Cl substituting for Al at the Σ9 (221)[11̄0] symmetric tilt grain boundary in CsCl-type RuAl, on the Al site under the strongest compression, 1 solute/0.80 nm² | r2SCAN (remark: not checked against measurements) | solute segregation energy, referenced to a substitutional site in bulk RuAl (negative values favour segregation) -1.08 eV
Sc/Nb co-doped tetragonal ZrO2 (P42/nmc) with 6.25% Sc and 6.25% Nb on the cation sites, stress-free, one quasi-random Zr28Sc2Nb2O64 cell | HSE06 (remark: the same calculation in r2SCAN+rVV10 missed its lab check) | εr^S (static, mean) 56.4 | lowest principal static dielectric constant at constant strain 18.9 | intermediate principal value of the clamped static dielectric tensor 72.9 | largest principal static relative permittivity ε^S 77.5
amorphous InGaZnO4, O atom (bonded to 1 In, 1 Ga and 2 Zn; 2.48 Å from the defect) at interstitial H (charge -1; as H on metal; nearest metals Zn at 1.7 Å, In at 1.8 Å, Zn at 2.8 Å, In at 2.8 Å and Ga at 2.9 Å) | LAK on r2SCAN geometries (remark: such values missed their lab check; a learned potential made the glass; usually not the lowest form at this charge; the sign means little, as η is near 1) | C_Q(¹⁷O) -3.02 MHz
amorphous In-Ga-Zn oxide (In:Ga:Zn = 2:1:3), O atom (neighbours Ga at 1.90 Å (which has 5 O), In at 2.06 Å (4 O), In at 2.18 Å (6 O); 2.57 Å from the defect) at interstitial H (charge -1; as H on metal; nearest metals Zn at 1.7 Å, In at 2.0 Å, Zn at 3.0 Å, In at 3.0 Å and Zn at 3.5 Å) | LAK ΔSCF on r2SCAN geometries (remark: not checked against measurements; a learned potential made the glass; usually not the lowest form at this charge; without the cell's charged background, about 0.2 eV higher per unit of positive charge) | O 1s binding energy relative to the average for oxygen in the defect-free film -0.33 eV